With CHGNet 0.3.0+D3(BJ) (machine-learned potential), we obtain for C5H10CdN4O4S2 in P212121 a wavenumber of the lowest-lying optical phonon at the Brillouin zone centre (negative if imaginary) of 21.21 1/cm.
With PET-OMat-S (machine-learned potential), we obtain for PbMn2STe2 in Imm2 (remark: not the ground state) a wavenumber of the lowest-lying optical phonon at the Brillouin zone centre (negative if imaginary) of 23.32 1/cm.
With PET-OMat-S (machine-learned potential), we obtain for PtRu3Hf8 in P4/mmm a wavenumber of the lowest-lying optical phonon at the Brillouin zone centre (negative if imaginary) of 30.34 1/cm.
With GGA-PBEsol, we obtain for GaCsSe2 in C2/c a wavenumber of the lowest-lying optical phonon at the Brillouin zone centre (negative if imaginary) of 26.52 1/cm, an average high-frequency dielectric constant of 4.580 and an orientationally averaged refractive index in the long-wavelength limit of 2.140.